At the r2SCAN+rVV10 level, NiSe6Cl2 (P-1, No. 2) shows a volume of 25 A^3/atom.
According to DFT (r2SCAN), CaAu8 (P-31m, No. 162) has a volume of 18 A^3/atom.
According to r2SCAN+U, LiMnF4 (P1, No. 1) has a volume of 19 A^3/atom.
According to DFT-PBE, Yb2PdPb (Fm-3m, No. 225) has a volume of 25 A^3/atom.